transition-state theory on optB88-vdW//r2SCAN+rVV10 gives the reaction O-H* + MoO2Cl2 → O-MoO2Cl* + HCl at a full inhibitor layer of 1,2,4-triazole (bound by triazole + OH* → C2H2N3* + H2O; 3.4 per nm²), less one molecule per cell, on amorphous SiO2 with 4.1 OH per nm² (1.45 nm² cell, gas at 10 Pa) (remark: not checked against measurements; one patch of a glass that a learned potential made; the slab has a lower form; with estimated vibrations) an Arrhenius activation energy referenced to the adsorbed state at 400 °C of 0.88 eV, a common logarithm of the forward reaction rate coefficient (per second, from the adsorbed state) at 400 °C of 6.6 and a log10 of the reactive uptake coefficient at 400 °C of -2.9. HSE06 predicts that vacancy-compensated Pb-doped Hf0.5Zr0.5O2 (monoclinic, P21/c) with 3.12% Pb on cation sites and 1.56% vacancies on O sites (zero pressure, one Zr16Hf15PbO63 SQS) has a ⟨ε^S⟩, static relative permittivity of 18.7, an ε_min^S (static, smallest principal value) of 16.0, an intermediate principal component of the static permittivity tensor (clamped) of 19.6 and a greatest principal value of the static relative permittivity tensor at zero strain change of 20.6. LDA predicts that TiO2 (anatase, 8 f.u.) with In on 2 of the Ti sites and Cl on 2 of the O sites (most stable configuration found, fully relaxed cell, monoclinic Cm, parent anatase axes with a ≤ b, monodomain, constant strain, T = 0 K) (remark: the same calculation in r2SCAN+rVV10 missed its lab check; the anatase cell is probably only metastable) has a static relative permittivity ε_r (lowest principal value) of 12.3, an intermediate principal static relative permittivity of 17.7 and a largest principal component of the total (electronic + ionic) static dielectric tensor of 20.3. PBEsol ΔSCF on r2SCAN+rVV10 geometries gives a Cl atom (in Cl3Hf; bonded to Hf, and to Ga of the surface) of the adsorbed product of the step O-H* + HfCl4 → O-HfCl3* + HCl on InGaZnO4 (amorphous, 6.9 surface OH per nm²) (surface concentration Γ = 0.86 nm⁻²) (remark: not checked against measurements; one small patch, and a learned potential made the glass; the surface is metastable, as it has a lower form; the product may have lower forms) a ΔBE(Cl 2p3/2) vs. Cl bonded to Hf in HfCl4(g) of -2.25 eV. r2SCAN+rVV10 gives the reaction Si-N + H2O → Si-OH + H-N of one molecule with one Si-N bond in amorphous Hf2Si2O5N2 (at one 1.7 Å bond picked as typical, with the attacked Si bonded to 2 O and 2 N, and the leaving N to 3 Si at angles of 122° and 123° to the bond, with the molecule beside it, before it reacts) (remark: a learned potential made the glass; other bonds change too) a Bader atomic charge Q of the attacked silicon centre of 3.18 e, an atoms-in-molecules (AIM) net charge of the leaving nitrogen of -2.33 e, a Bader charge q of the O from the incoming molecule of -1.32 e and a Bader charge of the transferred hydrogen of 0.66 e. r2SCAN+rVV10 gives one Ne atom in phosphorus-doped oxide (PSG) with 1 P per 8 Si (Si32P4O74 cell) (static structure, most stable location in one simulation box, center-to-nearest-atom distance in undisturbed glass: 2.96 Å, shortest contact: Ne···O 2.97 Å) (remark: the glass is a bond-switching model) a net Bader charge of the neon atom of -0.02 e, a max. atomic displ. (host atoms) of 0.02 Å and a strain energy of the glass network of 0.00 eV. PBEsol predicts that H in an interstitial site of the (114) symmetric tilt grain boundary about [1-10] in C11b MoSi2 (Γ = 1/0.81 atoms/nm²) (remark: not checked against measurements) has an E_seg,min (bulk interstitial reference in MoSi2, negative = bound) of -0.90 eV. ωB97M-V/SMD//B3LYP-D4 predicts that the reaction Si(OH)3-OGa(OH)2(H2O) + H3PO4 (aqueous Si–O cleavage, Ga silicate cluster model) (microsolvated by 3 extra waters, 1 mol/L etchant, associative route) (remark: this method missed its lab check; includes the metal's uptake of water; the metal may hold too few waters; forms with a further bridge, which can be much lower, were left out) has an E_el(reactant complex) − E_el(separated reactants) of -110.7 kJ/mol, an electronic energy of the first saddle point (Si–O bond making with 2 H transfers) relative to the separated-reactant asymptote of -38.1 kJ/mol, an electronic energy of the adduct intermediate relative to the separated reactants of -60.8 kJ/mol, a relative electronic energy of TS2 (Si-O scission, separated reactants as zero) of -52.3 kJ/mol and an electronic energy change from the isolated reactants to the product complex of -79.7 kJ/mol. optB86b-vdW gives a bilayer of WSSe (Se-W-S from the bottom) on WSSe (S-W-Se from the bottom) in AbA BaB stacking (atomic planes listed from the bottom, A/B/C for anions and a/b/c for cations) (remark: not checked against measurements; sensitive to the choice of valence shells) an interlayer distance between facing atomic planes of 3.212 Å. rev-vdW-DF2 gives the band of the Hf-Cl stretch of Cl bonded to Hf (mixed with the motion of the slab's own bonds; the lower in wavenumber of 2 such; one mode per cell) at the reacting site after the step HfCl4 → HfCl3* + Cl* on p(2×2) buckled-dimer reconstruction of clean Si(100) (lateral cell size 1.2 nm²) (remark: the product may have lower forms; less sure, as it couples to atoms that were held) a harmonic wavenumber of 314 cm^-1. PBE0-D3(BJ)//ωB97X-D3(BJ) gives the gas-phase dissociative electron attachment e⁻ + WMe6 → WMe5 + CH3⁻ (remark: not checked against measurements) a thermochemical threshold E_th(0 K) of 1.51 eV. harmonic transition-state theory on rev-vdW-DF2 gives the reaction Al(Me-amd)I* → Al(Me-amd)* + I* on Al/Rh-terminated RhAl(110) (Me-amd: N,N'-dimethylacetamidinate) (remark: this method missed its lab check on barriers) a lg(k_rev/s⁻¹) at 300 °C, site-normalised, unit coverages of 8.9. HSE06 gives polar o-ZrO2 with 9.38% of the cations replaced by Ti (zero pressure, one Zr29Ti3O64 SQS) (remark: not checked against measurements) a bulk modulus K (VRH) of 177 GPa and a G_VRH of 94 GPa. HSE06//r2SCAN+rVV10 gives monolayer MoS2, after replacing 11.5 S per nm² by F (1.40 nm² cell) an E_v of the slab relative to E_vac of -5.78 eV and a lowest unoccupied state of the slab, referenced to the vacuum level of -3.90 eV. r2SCAN-D4//ωB97X-D3(BJ) gives the gas-phase dissociative electron attachment e⁻ + B(GeH3)Cl2 → B(GeH3)Cl⁻ + Cl (remark: not checked against measurements; a ground state's spin is unsure) a thermochemical threshold E_th(0 K) of 4.08 eV. scalar-relativistic ωB97M-V gives a free pair of neutral cadmium and rhenium atoms (ΔE = E_pair − ΣE_atom, lowest electronic state identified) (remark: not checked against measurements; lacks spin-orbit coupling, which matters here) a potential energy of interaction with the atoms 1.8 Å apart of 11.31 eV, a potential energy of interaction with the atoms 2 Å apart of 5.475 eV, a potential energy of interaction with the atoms 2.2 Å apart of 2.495 eV, a potential energy of interaction with the atoms 2.4 Å apart of 1.093 eV, a potential energy of interaction with the atoms 2.6 Å apart of 0.438 eV and a potential energy of interaction with the atoms 2.8 Å apart of 0.131 eV.